Calculated properties

| compound | system | method | remark | O K-edge absorption onset shift relative to the same atom without the defect [eV] | centre-of-gravity shift of the O K-edge absorption spectrum with respect to the same atom in the defect-free cell [eV] |
|---|---|---|---|---|---|
| amorphous phase of In-Ga-Zn-O with 1:1:2 cation stoichiometry | O atom (of a hydroxyl; neighbours Ga at 1.93 Å (which has 4 O), Zn at 2.06 Å (4 O), In at 2.31 Å (6 O); H at 0.982 Å; 0.98 Å from the defect) at interstitial H (charge +1; as a hydroxyl; nearest metals Ga at 2.4 Å, Zn at 2.5 Å, Ga at 2.7 Å, Zn at 2.8 Å and In at 2.9 Å) | LAK with a full core hole on r2SCAN geometries | such values missed their lab check; a learned potential made the glass | 2.27 | 0.98 |